| crystal | system | method | remark | result |
|---|---|---|---|---|
| dissociation step Mo(NH2)F4(ad) → MoF4(ad) + NH2(ad) on β-Mo2N(001) with mixed Mo/N termination | - | RPBE//rev-vdW-DF2 | this method puts whole depositions too far uphill | reaction energy (each species adsorbed separately) 0.30 eV |
| surface reaction CNC(CH3)NC(ads) + O(ads) → CNC(CH2)NC(ads) + OH(ads) on Ru(0001) | - | rev-vdW-DF2 | not checked against measurements | reaction energy (each species adsorbed separately) 0.78 eV |
| W(110) (clean surface) | reaction BuCHCH2 → C6H11* + H* (by C-H scission; BuCHCH2 = 1-hexene), 1.13 nm² cell | r2SCAN+rVV10 | not checked against measurements | reaction energy (from the separated reactants to the adsorbed products) -2.88 eV |
| AlN(10-10), with one NH2 on each top Al and one H on each top N | etch step *NH + HBr(g) → Br (held as an anion, near the surface but with no covalent bond to it) + *NH-H (HBr splitting its H-Br bond), 0.93 nm² cell | rev-vdW-DF2//r2SCAN+rVV10 | not checked against measurements; other bonds change too | reaction energy (from the separated reactants to the product) -1.54 eV |
| formation of cyclo[CCH2CH(O)CHCHCH]* and H* from cyclo[CH(O)CH2CHCHCHCH]* on the Mo(110) facet | - | RPBE//rev-vdW-DF2 | not checked against measurements | reaction energy (each species adsorbed separately) -0.35 eV |
| surface step MoH* + H* → Mo* + H2* over Si-terminated MoSi2(112) (tetragonal phase) | - | RPBE//rev-vdW-DF2 | this method puts whole depositions too far uphill | reaction energy (each species adsorbed separately) 0.80 eV |
| the reaction SiBrCl* → SiBr* + Cl* on Si-terminated C49-TiSi2(021) (axes a < c < b) | - | optB88-vdW//rev-vdW-DF2 | not checked against measurements | reaction energy (each species adsorbed separately) -0.62 eV |
| surface reaction CH3N(C)CH2(ads) + O(ads) → CH3N(C)CH(ads) + OH(ads) on Ni(111) | - | rev-vdW-DF2 | not checked against measurements | reaction energy (each species adsorbed separately) 0.32 eV |
| hydroxylated m-ZrO2(-111) (4.5 bridging OH nm⁻²) | reaction O-Zr(C5H5)(NMe2)2* + O3 → O-Zr(NMe2)2(C5H5O3)* (oxidant's insertion; following O-H* + ZrCp(NMe2)3 → O-Zr(C5H5)(NMe2)2* + HNMe2; the grafted Zr is bonded to two O of the surface), 1.33 nm² cell | rev-vdW-DF2//r2SCAN+rVV10 | not checked against measurements | reaction energy (from the separated reactants to the product) -0.96 eV |
| amorphous HfO2 | reaction Hf-O + H2 → Hf-H + H-O of one molecule with one Hf-O bond, at one 2.35 Å bond picked for a low transition state, with the attacked Hf bonded to 6 O, and the leaving O to 3 Hf at angles of 101° and 139° to the bond | rev-vdW-DF2 on r2SCAN+rVV10 geometries | the same calculation in r2SCAN+rVV10 missed its lab check on reaction energies; a learned potential made the glass; other bonds change too; the search is unsure in glasses with a metal | reaction energy (from the free gas and the empty glass, negative if favourable) 0.49 eV |
| dissociation of adsorbed NH3 into adsorbed NH2 and H on Ir(111) | - | rev-vdW-DF2 | not checked against measurements | reaction energy (each species adsorbed separately) 0.30 eV |
| non-crystalline Al2O3 with 7.2 surface OH groups per square nanometer | reaction [C4H9O3P]H* + Mo(NtBu)2(NMe2)2 → [C4H9O3P]Mo(NtBu)2(NMe2)* + HNMe2 (Mo(NtBu)2(NMe2)2 = bis(tert-butylimido)bis(dimethylamido)molybdenum) at a full inhibitor layer of butylphosphonic acid (bound by BuPO3H2 + OH* → PC4H10O3* + H2O; 5.4 per nm²), 1.11 nm² cell | r2SCAN+rVV10 | not checked against measurements; a chelated product may be lower; one patch of a glass that a learned potential made; the reference layer relaxed to a lower form; the slab has a lower form | reaction energy (from the separated reactants to the adsorbed products) -0.01 eV; reaction energy (from the separated reactants to the separated products) 0.31 eV |
| elementary step Ti(NH2)F* → TiF* + NH2* on TiN(100) with mixed N/Ti termination | - | rev-vdW-DF2 | this method puts whole depositions too far uphill | reaction energy (each species adsorbed separately) 1.92 eV |
| the reaction Al(CH3)2* → Al(CH3)* + CH3* on Al-terminated Al3Ta(110) | - | optB88-vdW//rev-vdW-DF2 | this method puts whole depositions too far uphill | reaction energy (each species adsorbed separately) 0.30 eV |
| amorphous Si3N4 film surface with NH2 and NH site densities of 4.3 and 4.3 nm⁻², respectively | reaction ethanedithiol → C2H5S2* + H* (by S-H scission, opening one of the surface's Si-N bonds; ethanedithiol = 1,2-ethanedithiol), 1.16 nm² cell | r2SCAN+rVV10 | not checked against measurements; its edge-sharing tetrahedra may be unusually reactive; one patch of a glass that a learned potential made; the slab has a lower form | reaction energy (from the separated reactants to the adsorbed products) -0.71 eV |
| reaction Ru(tmm)(CO)* → Ru(tmm)* + CO* on Al-terminated RuAl(100) | tmm: trimethylenemethane | RPBE//rev-vdW-DF2 | this method puts whole depositions too far uphill | reaction energy (each species adsorbed separately) 1.22 eV |
| CH3NCH2_ad → CH3NCH_ad + H_ad on δ-Ni2Si (100) (Ni-terminated, axes b < a < c) | - | optB88-vdW//rev-vdW-DF2 | not checked against measurements | reaction energy (each species adsorbed separately) 0.08 eV |
| reaction CHC* → CH* + C* on Al/Sc-terminated Al3Sc(111) precovered with 13.8 Al per nm² | 1.16 nm² cell | rev-vdW-DF2 | not checked against measurements | reaction energy (each species adsorbed separately) -0.91 eV |
| the reaction Ta((CH3)3CN)(N(CH3)2)2(NH)* → Ta((CH3)3CN)(HN(CH3)2)(N(CH3)2)N* on N-terminated ε-TaN(10-11) | - | optB88-vdW//rev-vdW-DF2 | this method puts whole depositions too far uphill | reaction energy (each species adsorbed separately) -0.11 eV |
| breakdown of CNH already adsorbed on Si-terminated NbSi2(10-12) into NH* and adsorbed C | - | RPBE//rev-vdW-DF2 | not checked against measurements; the surface itself rearranges | reaction energy (each species adsorbed separately) -0.30 eV |
| reaction Al(CH3CH(CH2)CH3)2(CH2CHCH2)* → Al(CH3CH(CH2)CH3)2* + CH2CHCH2* on Al/Co-terminated CoAl(110) | - | rev-vdW-DF2 | this method puts whole depositions too far uphill; a bond is so stretched that an adsorbate may be little more than its pieces; the program warned about an electronic state | reaction energy (each species adsorbed separately) -0.21 eV |
| reaction SiCl* + H* → HCl* + Si* on Ru/Si-terminated CsCl-type RuSi(110) | - | RPBE//rev-vdW-DF2 | not checked against measurements | reaction energy (each species adsorbed separately) 1.60 eV |
| the reaction N2* → 2 N* on Rh(111) | - | r2SCAN+rVV10//rev-vdW-DF2 | not checked against measurements; the slab's lower magnetic state isn't used | reaction energy (each species adsorbed separately) -0.54 eV |
| amorphous SiO2 with 4.1 OH per nm² | reaction [C2F3O2]* + Ru(EtCp)2 → EtCp* + [C2F3O2]Ru(EtCp) (Ru(EtCp)2 = bis(ethylcyclopentadienyl)ruthenium) at a full inhibitor layer of CF3COOH (bound by CF3COOH + OH* → C2O2F3* + H2O; 3.4 per nm²), less one molecule per cell,, 1.45 nm² cell | r2SCAN+rVV10 | not checked against measurements; one patch of a glass that a learned potential made; the by-product is still bonded; the slab has a lower form | reaction energy (from the separated reactants to an intermediate that still holds the by-product) 1.39 eV |